DFT results

wurtzite gallium nitride [P63mc, #186], Ru at the Ga position, charge -1, spin 2, about Cs symmetry, nucleus: Ga with 4 N at 1.90 to 1.96 Å, 3.24 Å from the atom with the most spin, mean of 2 alike | DD-PBE0 on HSE06 geometries (remark: the ground state is unsure) | ⁶⁹Ga quadrupole coupling constant: -10.8 MHz | Voronoi atomic spin population ρ: 0.009 electrons
beta-gallium oxide, Li at the Ga position complexed with C at the O position, charge +1, spin 1/2, on the Ga site with 6 O at a mean 2.00 Å and the O site with 4 Ga at a mean 2.01 Å, about Cs symmetry, nucleus: Ga with 3 O at 1.83 to 1.84 Å and 1 C at 2.01 Å, 2.01 Å from the atom with the most spin | r²SCAN on HSE06 geometries (remark: this charge is never the stable one) | ⁶⁹Ga quadrupole coupling constant: -22.7 MHz | Voronoi atomic spin population ρ: 0.033 electrons